Computed values

Calculations on an O atom (bonded to 2 In and 1 Ga; 3.84 Å from the defect) at an O vacancy (charge 0; the missing O was bonded to 4 In; nearest metals In at 2.0 Å, In at 2.1 Å, In at 2.5 Å, In at 2.5 Å and Ga at 3.5 Å) in low-density amorphous structure of InGaZnO$_{4}$ at 5.53 grams per cubic centimetre with HSE06 on r²SCAN geometries (remark: such values missed their lab check; a learned potential made the glass) yield a ¹⁷O C_Q of 5.60 MHz.